Calculated properties

AgIn3P2Te2 [P-4m2] / r²SCAN+rVV10 / cell volume per atom 29.2 Å3/atom
Y₃SiN₂ [P6₃/mmc], (21-30) surface plane / r2SCAN meta-GGA / γ_surf 1.19 J/m2
MnCo₃Ga₂ [Cmmm] / r2SCAN meta-GGA / formation energy -0.20 eV atom⁻¹
indium oxyhydroxide (InO(OH)) [Pmn2₁], (010) surface plane / HSE06, as a correction to r²SCAN+rVV10 (remark: about 1.2 eV more on a face of like energy) / IP (HSE06) 6.25 eV / EA (HSE06, most stable surface) 2.53 eV
Pd₅TlAs [P4/mmm] / r2SCAN meta-GGA / bulk modulus K 152 GPa
Cu₈Ga [I4/mmm], (211) surface plane / r²SCAN+rVV10 / γ_surf 1.95 J/m2
ordered Mg₀.₅Cd₀.₅Br₂ [R-3m] / HSEsol / theoretical lowest direct bandgap 4.47 eV / crystallographic density D_x 4.35 g/cm^3 / E_hull (compound itself excluded from the hull) 5 meV atom⁻¹
Pd₄ZnSi [Pnma] / r2SCAN meta-GGA / crystallographic density D_x 10.12 g/cm^3 / E_hull (compound itself excluded from the hull) 38 meV atom⁻¹ / energy of cohesion 4.32 eV atom⁻¹ / N(E_F) 0.33 per eV per atom